Compound & Space group & Method & Remark & Result \\
\hline
monoclinic Sr$_5$PbSe$_6$ & C2/m, monoclinic & r2SCAN+rVV10 & - & effective electron mass at 2° to the [10−1] direction 0.44 m₀; conduction-band effective mass normal to that direction 0.41 m₀ \\
tetragonal HfZrAg$_3$ & P4/nmm, tetragonal & r2SCAN & - & DOS at E$_F$ 0.29 per eV per atom \\
hexagonal MgZrIn & P6$_3$/mmc, hexagonal & r2SCAN & - & Mg–In nearest-neighbor distance 2.78 Å; Mg–Zr nearest-neighbor distance 3.21 Å \\
rhombohedral SrPdPtSn & R3m, rhombohedral & r2SCAN & - & wavelength of the reflectance dip 400 nm; reflectivity at the dip wavelength 29 % \\
AcCdCr2O8 & I-4m2 & r2SCAN+U & - & effective hole mass parallel to the ab plane 13 m₀; hole effective mass along [001] 11 m₀ \\
trigonal Ce$_2$(CN$_2$)N$_2$ & P-3m1, trigonal & r2SCAN & - & average net Bader charge per Ce atom 2.13 e; average net Bader charge per C atom 1.73 e; average net Bader charge per N atom -1.50 e \\
tetragonal MgRh$_4$In$_3$ & I4/mmm, tetragonal & r2SCAN & metallic, and in good metals electrons carry most of the heat & bulk-to-shear modulus ratio 2.00; longitudinal wave speed c$_L$ 5.17 km s⁻¹; shear sound velocity 2.83 km s⁻¹; Debye velocity 3.16 km s⁻¹; θ$_D$ 373 K; κ$_{min}$ 0.95 W/mK \\
monoclinic MgBr$_2$·6H$_2$O & C2/m, monoclinic & r2SCAN+rVV10 & - & average Bader volume per Mg atom 4.6 Å3; average Bader volume per O atom 18.8 Å3; average Bader volume per H atom 2.3 Å3; average Bader volume per Br atom 37.8 Å3 \\
orthorhombic radium carbonate & Pnma, orthorhombic & HSE06 & - & calculated electronic band gap 6.23 eV \\
Cr4O(PO4)2 & P21/c & HSE06 & - & calculated electronic band gap 3.49 eV \\
orthorhombic SrPdSi$_2$ & Cmcm, orthorhombic & r2SCAN & - & average Bader volume per Sr atom 17.9 Å3; average Bader volume per Pd atom 21.9 Å3; average Bader volume per Si atom 20.3 Å3 \\
hexagonal Ti$_2$PdN & P6$_3$/mmc, hexagonal & r2SCAN & - & cell volume per atom 12.7 Å³ per atom \\
cubic Cs$_2$LiAcCl$_6$ & Fm-3m, cubic & HSE06 & - & calculated smallest valence-to-conduction band separation at the same k-point 6.62 eV; calculated SOC-corrected band gap 6.60 eV; calculated lowest direct bandgap including spin-orbit interaction 6.60 eV \\
double perovskite strontium zinc tungstate & P2$_1$/c, monoclinic & r2SCAN & - & shear modulus μ 60.9 GPa; Young's modulus 161 GPa; Poisson coefficient 0.32; mass per unit volume 6.92 g/cc; bulk modulus 150 GPa; Ranganathan–Ostoja-Starzewski anisotropy index 0.49 \\
NaNbO3 & Pm-3m & r2SCAN with spin–orbit coupling & - & Δ$_{SO}$ 0.019 eV; spin-splitting energy ΔE (VB) 0.00 meV; valence-band spin-splitting coefficient α 0.00 eV Å; spin-orbit split-off energy of the conduction band 0.12 eV; magnitude of the conduction-band spin splitting 0.00 meV \\
rhombohedral Sb$_2$Po$_2$Se & R-3m, rhombohedral & r2SCAN+rVV10 & - & CIELAB lightness L* 88; CIELAB a* 0.00; CIELAB b* -1; CIE 1976 a,b chroma 1 \\
monoclinic SnGe$_2$O$_6$ & C2/c, monoclinic & r2SCAN & - & principal EFG component V$_{zz}$ at the Sn site -6.35 ×10²¹ V/m²; (V$_{xx}$ − V$_{yy}$)/V$_{zz}$ at the Sn site 0.54; principal EFG component V$_{zz}$ at the Ge site 6.39 ×10²¹ V/m²; (V$_{xx}$ − V$_{yy}$)/V$_{zz}$ at the Ge site 0.47; unsigned quadrupole coupling constant (QCC) of Ge 30.3 MHz; highest Ge NQR frequency 4.95 MHz \\
orthorhombic Y$_3$Ge$_2$S & Immm, orthorhombic & r2SCAN & - & average net Bader charge per Y atom 1.73 e; average net Bader charge per Ge atom -1.83 e; average net Bader charge per S atom -1.54 e \\
LaAuIn & P-62m & r2SCAN & - & N(E$_F$) with SOC 0.43 per eV per atom \\
monoclinic Cs$_6$HBr$_5$ & C2/m, monoclinic & HSE06 & - & calculated smallest valence-to-conduction band separation at the same k-point 4.23 eV; calculated SOC-corrected band gap 4.16 eV \\
rhombohedral LiMn$_3$CrO$_8$ & R3m, rhombohedral & HSE06 & - & calculated electronic band gap 2.57 eV \\
Zr6CoZn & I4/mmm & r2SCAN & metallic, and in good metals electrons carry most of the heat & bulk-to-shear modulus ratio 2.32; longitudinal wave speed c$_L$ 4.87 km s⁻¹; shear sound velocity 2.55 km s⁻¹; Debye velocity 2.85 km s⁻¹; θ$_D$ 310 K; κ$_{min}$ 0.74 W/mK \\
Na3Np2TaN6 & C2/m & r2SCAN shifted to the HSE06 gap & - & principal refractive index at 589 nm (axis inclined 13° to c) 2.34; 589 nm refractive index along an indicatrix axis inclined at 38° to a 2.62; 589 nm refractive index along an indicatrix axis inclined at 19° to b 2.87 \\
HgCrF5 & C2/c & r2SCAN+U & - & average Bader volume per Hg atom 18.2 Å3; average Bader volume per Cr atom 7.5 Å3; average Bader volume per F atom 14.5 Å3 \\
tetragonal Zn$_2$AsCl & I-42d, tetragonal & r2SCAN shifted to the HSE06 gap & - & ordinary-ray index of refraction at a wavelength of 589 nm 2.58; refractive index at 589 nm for light polarized along c 2.74 \\
orthorhombic CaPdCu$_2$Si & Imm2, orthorhombic & HSE06 & - & calculated electronic band gap 0.00 eV \\
SnHPO4 & P21/c & r2SCAN+rVV10 & - & H–O nearest-neighbor distance 1.01 Å; P–O nearest-neighbor distance 1.52 Å; Sn–O nearest-neighbor distance 2.16 Å \\
tetragonal Cs$_2$LiAuCl$_6$ & I4/mmm, tetragonal & r2SCAN with spin–orbit coupling & - & spin-splitting energy ΔE (VB) 0.00 meV; valence-band spin-splitting coefficient α 0.00 eV Å; magnitude of the conduction-band spin splitting 0.00 meV; spin-splitting coefficient α$_{CB}$ 0.00 eV Å \\
Pb3TcO6 & Cmc21 & r2SCAN+rVV10 & - & ΔE$_f$ -1.37 eV per atom \\
monoclinic Tl$_2$Fe(SeO$_3$)$_2$ & C2/m, monoclinic & r2SCAN+U+rVV10 shifted to the HSE06 gap & - & n(0) 2.23; optical permittivity ε$_{opt}$ 4.95; real part of the complex refractive index at 589 nm 2.34; long-wavelength birefringence 0.156; Δn(589 nm) 0.190; direct absorption edge (α = 1 μm⁻¹) 2.89 eV \\
orthorhombic LaY$_3$B$_{24}$ & Cmmm, orthorhombic & r2SCAN & - & CIELAB lightness L* 45; CIELAB a* -4; CIELAB b* -22; CIE 1976 a,b chroma 22 \\
tetragonal SrNi$_4$Si$_4$ & P4$_2$/nmc, tetragonal & r2SCAN & - & average net Bader charge per Sr atom 1.34 e; average net Bader charge per Ni atom -0.45 e; average net Bader charge per Si atom 0.11 e \\